Calculated properties

formula  case  theory  remark  electric quadrupole coupling constant C_Q of the O-17 nucleus [MHz]  electric-field-gradient (EFG) asymmetry η
amorphous InGaZnO4 of low density (5.24 g/cm³)  O atom (neighbours Zn at 1.97 Å (which has 4 O), Zn at 2.05 Å (4 O), In at 2.09 Å (5 O), Zn at 2.13 Å (4 O); 3.0 Å from the defect) at an O vacancy holding two H (charge 0; as two H on metals; the missing O was bonded to 1 In, 1 Ga and 1 Zn; nearest metals Ga at 1.7 Å, Zn at 1.8 Å, In at 2.7 Å, Zn at 2.8 Å and In at 3.5 Å)  LAK on r2SCAN geometries  such values missed their lab check; a learned potential made the glass; the sign means little, as η is near 1  3.43  0.82